Computed values

Task: estimate the RPBE ΔSCF on r2SCAN+rVV10 geometries result for a surface Mo atom (bonded to 10 Mo, and to F of the adsorbate; level with the adsorbate-free surface's top heavy atom; one of 6 alike) beside reacted XeF2 (split into Xe (on Mo) and 2 × F (on Mo)) on Mo(110) (clean surface) (surface coverage 0.89 nm⁻²) (remark: its lab check passed, but had no case like this; other products may be lower).
Answer: Mo 3d5/2 BE (vs. E<sub>F</sub>, one-point calibration to experiment) 227.77 eV and Mo 3d5/2 binding energy shift relative to the substrate peak -0.12 eV